Calculated properties

(010) Li2Mn2GaTe5 surface [P21] / r2SCAN / γ_surf 0.28 J/m2
CoMnO2(BO3) [P21/c] / r2SCAN+U / enthalpy of formation -1.82 eV/atom